## reaction Ru(EtCp)(dmpd)* → Ru(CH3C(CH)CHC(CH2)CH3)(EtCp)* + H* on Ru(0001) precovered with 0.6 dmpd per nm², 1.59 nm² cell, dmpd: 2,4-dimethylpentadienyl
rev-vdW-DF2 results
remark: this method missed its lab check on clean surfaces' barriers; any barrier to entering the layer is left out
E<sub>TS</sub> − E(gas-phase reactant): -0.78 eV

## the reaction MoO2Cl2* → MoO2Cl* + Cl* on Mo(110) precovered with 7.1 NH per nm², 1.12 nm² cell
RPBE//rev-vdW-DF2 results
remark: the layer has a lower arrangement that the search missed; the layer rearranges into a higher form than its reference, and a lower one may exist; the search may have missed a lower arrangement of the layer
E<sub>TS</sub> − E(gas-phase reactant): -1.92 eV
transition-state destabilisation relative to the clean surface, both energies referenced to the gas (positive = less stable): 0.47 eV

## C<sub>2</sub>H<sub>2</sub>(ad) → 2 CH(ad) on Rh(111) (CO precoverage: 6.0 nm⁻²), 1.01 nm² surface supercell
rev-vdW-DF2 results
remark: this method missed its lab check on clean surfaces' barriers; any barrier to entering the layer is left out
E<sub>TS</sub> − E(gas-phase reactant): -2.12 eV